Calculated properties

crystal & symmetry & system & experiment & functional & remark & result \\
\hline
zinc oxide & - & Mo incorporated on the Zn sublattice, +2 charge state, spin-1, near-C_3v symmetry & - & r2SCAN on HSE06 geometries & - & total spin population on the Mo atoms 1.59 electrons; total spin population on the O atoms 0.34 electrons; total spin population on the Zn atoms 0.07 electrons \\
amorphous SiO2 with a surface OH density of 4.1 nm⁻² & - & band of the Si-O stretch of OH bonded to Si (the lower in wavenumber of 2 such; one mode per cell) at the reacting site before the step O-H* + O-SiCl3* → (O)2SiCl2* + HCl (earlier: SiCl4 binds at O-H and loses Cl as HCl), lateral cell size 1.5 nm² & - & PBEsol & one small patch, and a learned potential made the glass & mean length of the bonds involved in the stretch 1.642 Å \\
NbSi2 & P6222 & La migration by the vacancy mechanism, on Si's site, paired with a vacancy of Si & - & r²SCAN & - & QTAIM charge of La in the ground-state configuration 0.87 e; La magnetic moment in the lowest-energy configuration 0 μ_B; ΔV_rel (ground state) 13.7 Å3; nearest lanthanum-niobium separation in the lowest-energy state 2.62 Å; nearest lanthanum-silicon separation in the lowest-energy state 2.86 Å \\
missing Si atom near the interface of SiO2 with Si(001) (model 3) & - & site with 4 bonded Si neighbours, 2.1 Å into Si from interface 1 & - & HSE06 & one site in one model; the defect moves or rebonds away from this site; its rebonding leaves an atom further out short of a bond; this method missed its lab check & Fermi-contact term A_iso for Si-29, atom of highest spin density, q = -1 -474.7 MHz \\
rhodium & Fm-3m & cleavage fracture on a (111) plane decorated with Hf_Rh substitutional defects, 1 Hf per 4 primitive in-plane unit cells (planar density 4.0 × 10¹⁴ cm⁻²), electrically neutral cell, fracture plane between layers initially 2.19 Å apart & - & r²SCAN & r2SCAN probably overstates the clean faces' magnetism & cohesive stress at a rigid separation of 0.25 Å 28.0 GPa; cohesive stress at a rigid separation of 0.45 Å 33.6 GPa; cohesive stress at a rigid separation of 0.5 Å 33.8 GPa; cohesive stress at a rigid separation of 0.65 Å 32.5 GPa; cohesive stress at a rigid separation of 0.9 Å 27.3 GPa; cohesive stress at a rigid separation of 1.4 Å 16.1 GPa \\
γ-InSe (R3m) with 6.25 at.% of the Se sublattice occupied by P (1.1×10^21 cm^-3) & - & bulk vdW solid, neutral dopant array, 3-fold In-coordinated site in the lower half of the layer (z), undoped-host lattice parameters from r2SCAN+rVV10, site point group 3m, SOC off & - & TASK on r2SCAN+rVV10 geometries & not checked against measurements; another form is close in energy, and other methods may prefer it & average energy of the P p states in the valence band relative to the VB edge -1.24 eV; bottom of the P p level in the valence band (above the valence band edge) -1.72 eV; upper edge of the P p states within the valence band, referred to the VBM -0.95 eV; P p-level occupancy in the valence band 100 %; share on P of the P p level in the valence band 30 % \\
zinc-blende GaP & F-43m & Cr on Ga's site, in its lowest form at each charge & GaP (F-43m): defect level above the valence band = 1.13 eV (for Cr, acceptor, neutral to singly ionized, substitutional metal site) & DD-r2SCAN & not checked against measurements & (−/0) acceptor level above the valence band 1.08 eV; pressure derivative of the (0/-1) level position above the valence-band maximum 13 meV/GPa; linear pressure coefficient of E_CBM − ε(0/-1) -31 meV/GPa \\
gaseous Al(CNtBu)(tBu)3 & - & from the P21/c crystal, 8 f.u. per primitive cell & - & rev-vdW-DF2 & - & molecular dipole moment 8.00 D; average Al-C bond distance 2.051 Å \\
reaction Al(N(CH3)2)2(acac)* → Al(N(CH3)2)2* + acac* on Al/Cu-terminated η2-CuAl(001) (axes b < c < a) & - & acac: acetylacetonate & - & harmonic transition-state theory on r2SCAN+rVV10//rev-vdW-DF2 & the same calculation in rev-vdW-DF2 missed its lab check on barriers; no saddle, and the path may rise further & log10(k1/s⁻¹), forward step, T = 200 °C -1.2; log10(k1/s⁻¹), forward step, T = 300 °C 1.4; log10(k1/s⁻¹), forward step, T = 400 °C 3.3; log₁₀(k_−1/s⁻¹), reverse step, per site with θ = 1 for each reacting adsorbate, T = 300 °C 1.7; log10 of the reactive uptake coefficient per gas-surface collision at T = 300 °C 0.0 \\
pristine (111) facet of Ni & - & ordered monolayer of the thiol C10H5F17S (R-SH → RS* + ½ H2, R = 1H,1H,2H,2H-perfluorodecyl), 2.4 molecules/nm², 1 per cell & - & r2SCAN+rVV10 on rev-vdW-DF2 geometries & this kind of calculation missed its lab check; such changes were mostly too negative & overlayer-induced change in work function ΔW -0.25 eV \\
pristine (111) facet of Ag & - & ordered monolayer of the phosphonic acid C11H26NO3P (R-PO(OH)2 → RPO3H* + ½ H2, R = 11-aminoundecyl), 4.63 molecules/nm², 1 per cell & - & rev-vdW-DF2 & this kind of calculation missed its lab check; such tilts were far too large & angle between the chain axis and the surface normal 38 deg \\
Ti(CH3NCH2)(N(CH3)2)2Cp adsorbed on Si-terminated TiSi(210) (axes b < c < a) & - & - & - & rev-vdW-DF2 & some starts fell apart, so it may be short-lived & adsorbate net charge from Bader charge analysis -0.53 e; ΔWF on adsorption, 1.95 nm² per adsorbate -0.91 eV \\
calcium monosilicide & Cmcm & O in an interstitial position next to a missing Ca atom, in a hole beside the vacant site & - & LAK + defect scattering theory & not checked against measurements & average residual resistivity per at.% over crystal directions, dilute limit 78.2 μΩ cm per at.% \\
hydroxylated (0001) slab of hexagonal La2O3 (OH coverage: 10.0 nm⁻²) & - & C atom (in C4H13N2OZr; bonded to 3 H and N; one of 4 alike) of the adsorbed product of the step O-Zr(NMe2)3* + H2O → O-Zr(NMe2)2(OH)* + HNMe2 (earlier: Zr(NMe2)4 binds at O-H and loses NMe2 as HNMe2), coverage 0.83 × 10¹⁴ cm⁻² & - & r2SCAN ΔSCF on r2SCAN+rVV10 geometries & its lab check passed, but had no case like this; one of several forms of this termination; the surface is metastable, as it has a lower form; the product may have lower forms; a little less sure, as it converged slowly & C 1s binding energy (referenced to the vacuum level of the adsorbate-free surface, calibrated to one measured line) 289.17 eV \\
monoclinic hafnium oxide & P2_1/c & Os incorporated on the Hf sublattice, charge +3, spin 1/2, about C1 symmetry, nucleus: Os with 7 O at 1.83 to 2.16 Å, part of the defect and with the most spin & - & DD-PBE0 on HSE06 geometries & transition-metal guests' couplings missed their lab check; much of the isotropic part may be the PAW potential's error; the PAW potential made test molecules' isotropic parts too large; the orbital term is left out, and may be large; the isotropic part lacks core polarization & isotropic hyperfine interaction constant for the osmium-189 nucleus -312 MHz \\
alpha-Al2O3 & R-3c & C on Al's site next to Ge on Al's site, charge 0, C3 symmetry & - & RPBE at r2SCAN's lattice & - & ⟨d(C–O)⟩ over 3 O neighbors of the defect C 1.507 Å \\